Calculated properties

Crystal; Space group; Functional; Cell volume per atom [Å³/atom]
Ca4Co4BCSi2; C2/m; PET-OMat-S (machine-learned potential); 18